r2SCAN on HSE06 geometries predicts that a pair made of a substitutional C impurity at the O site and a substitutional N impurity at the O site in m-HfO2 (charge +2, spin 1/2, on the O site with 3 Hf at a mean 2.08 Å and the O site with 3 Hf at a mean 2.08 Å, about C1 symmetry, nucleus: O with 4 Hf at 2.12 to 2.25 Å, 2.59 Å from the atom with the most spin) has a quadrupole coupling eQVzz/h of ¹⁷O of -0.89 MHz and a net spin on the atom (in its Voronoi cell) of 0.023 electrons. r2SCAN on HSE06 geometries gives Mg on Si's site next to interstitial F in α-quartz SiO2 in P3221 (charge -2, spin 1/2, about C1 symmetry, nucleus: O with 1 Si at 1.67 Å and 1 Mg at 2.19 Å, part of the defect and with the most spin) a quadrupole coupling eQVzz/h of ¹⁷O of -12.9 MHz and a net spin on the atom (in its Voronoi cell) of 0.819 electrons. r2SCAN on HSE06 geometries gives a substitutional P impurity at the Si site in zircon-type HfSiO4 (charge -2, spin 1/2, about C1 symmetry, nucleus: O with 1 P at 1.80 Å and 2 Hf at 2.03 to 2.08 Å, 1.8 Å from the atom with the most spin) (remark: this charge is never the stable one; the sign means little, as η is near 1) a quadrupole coupling eQVzz/h of ¹⁷O of -2.94 MHz. r2SCAN on HSE06 geometries predicts that a substitutional Zr impurity at the Al site in alpha-Al2O3 in #167 (charge 0, spin 1/2, about C1 symmetry, nucleus: O with 3 Al at 1.83 to 1.99 Å and 1 Zr at 2.19 Å, 2.19 Å from the atom with the most spin) has a quadrupole coupling eQVzz/h of ¹⁷O of 2.59 MHz and a net spin on the atom (in its Voronoi cell) of 0.039 electrons. r2SCAN on HSE06 geometries gives a pair made of a substitutional Li impurity at the Zn site and a substitutional N impurity at the O site in InGaZnO4 in #10 (Ga and Zn ordered in rows, charge +3, spin 1/2, on the O site with 2 Ga and 2 Zn at a mean 1.99 Å, about C1 symmetry, nucleus: O with 1 N at 1.38 Å and 2 Ga at 2.00 to 2.11 Å, 1.38 Å from the atom with the most spin) a quadrupole coupling eQVzz/h of ¹⁷O of -11.8 MHz and a net spin on the atom (in its Voronoi cell) of 0.107 electrons. r2SCAN on HSE06 geometries predicts that a substitutional Cu impurity at the Hf site in ordered Hf0.5Zr0.5O2 in #7 (polar orthorhombic phase, Hf and Zr in alternate (001) planes, charge +2, spin 3/2, about C1 symmetry, nucleus: O with 1 Zr at 2.22 Å, 1 Hf at 2.25 Å and 1 O at 2.50 Å, with the most spin) (remark: a lower, rearranged state exists) has a quadrupole coupling eQVzz/h of ¹⁷O of -14.4 MHz and a net spin on the atom (in its Voronoi cell) of 0.883 electrons. r2SCAN on HSE06 geometries predicts that a substitutional C impurity at the O site in monoclinic ZrO2 in #14 (charge -1, spin 1/2, on the O site with 4 Zr at a mean 2.21 Å, about C1 symmetry, nucleus: O with 3 Zr at 2.05 to 2.17 Å, 2.96 Å from the atom with the most spin) (remark: this charge is never the stable one) has a quadrupole coupling eQVzz/h of ¹⁷O of -0.56 MHz and a net spin on the atom (in its Voronoi cell) of 0.023 electrons. DD-PBE0 on HSE06 geometries predicts that a vacancy of Zr in ZrSiO4 in I41/amd (charge -3, spin 1/2, about Cs symmetry, nucleus: O with 1 Si at 1.63 Å and 2 Zr at 2.13 to 2.32 Å, 2.86 Å from the atom with the most spin, mean of 2 alike) (remark: this charge is never the stable one; the state is in doubt; the sign means little, as η is near 1) has a quadrupole coupling eQVzz/h of ¹⁷O of 2.93 MHz. DD-PBE0 on HSE06 geometries gives a pair made of a substitutional Cu impurity at the Zn site and the Zn vacancy in zincite (ZnO) (charge -2, spin 1/2, about Cs symmetry, nucleus: O with 4 Zn at 1.96 to 1.99 Å, 4.87 Å from the atom with the most spin, mean of 2 alike) (remark: the sign means little, as η is near 1) a quadrupole coupling eQVzz/h of ¹⁷O of -0.30 MHz. r2SCAN on HSE06 geometries predicts that a pair made of a substitutional O impurity at the N site and the Ga vacancy in wurtzite GaN in #186 (charge -1, spin 1/2, about C1 symmetry, nucleus: O with 3 Ga at 1.89 to 1.90 Å, part of the defect, 3.63 Å from the atom with the most spin) has a quadrupole coupling eQVzz/h of ¹⁷O of 5.84 MHz and a net spin on the atom (in its Voronoi cell) of 0.001 electrons. r2SCAN on HSE06 geometries gives a vacancy of Ti in rutile TiO2 in P42/mnm (charge -3, spin 1/2, about C1 symmetry, nucleus: O with 2 Ti at 1.98 to 1.99 Å, with the most spin) (remark: this charge is never the stable one) a quadrupole coupling eQVzz/h of ¹⁷O of -13.2 MHz and a net spin on the atom (in its Voronoi cell) of 0.807 electrons.